First-principles data

| formula | symmetry | system | method | result |
|---|---|---|---|---|
| Ga2MoSi | C2, No. 5 | - | r2SCAN meta-GGA | enthalpy of formation -0.16 eV/atom |
| CuLiTe | F-43m, No. 216 | (110) surface | r2SCAN+rVV10 | surface formation energy 0.69 J m⁻² |